{"formula": "Cs2YScSe4", "sg": "P-3m1", "xc": "r2SCAN+rVV10", "mean Cs Bader volume [Å^3]": 35.6, "mean Y Bader volume [Å^3]": 15.1, "mean Sc Bader volume [Å^3]": 11.4, "mean Se Bader volume [Å^3]": 36.2}